Calculated properties

* orthorhombic CdZr2N (space group Cmcm): PBEsol volume 16.5 Å³/atom
* triclinic HgCd2SSe2 (space group P1): PBEsol volume 27.2 Å³/atom
* tetragonal PdNiTi4 (space group P4/mmm): PBEsol volume 14.8 Å³/atom
* monoclinic MoWZrN2 (space group Cc): r2SCAN volume 12.2 Å³/atom